Simulation summary

compound	space group	case	theory	remark	result
germanium (Ge)	P6$_3$/mmc, hexagonal	P_Ge at the (0001) I3 (T2) stacking fault, in the q = +1 charge state	r²SCAN (VASP)	-	Bader charge of P at the site nearest the fault plane -0.6 e; d$_{min}$(P–Ge) at the site closest to the fault plane 2.423 angstrom; off-site shift Δr(P) at the site closest to the fault 0.01 angstrom; Q$_{Bader}$(P), far from the fault -0.6 e; shortest P–Ge bond length far from the fault 2.422 angstrom; off-center displacement of P far from the fault 0.00 angstrom
Al$_7$BN$_8$	Cm, monoclinic	zinc interstitial ($\mathrm{Zn_{i}}$), ordered alloy, chemical potentials referenced to the elemental phases	r²SCAN with HSE06 band edges	a lower state may be missing; not checked against measurements	formation energy (E$_F$ = E$_g$/2) 3.44 eV; favoured charge state with the Fermi energy at the middle of the band gap 2 e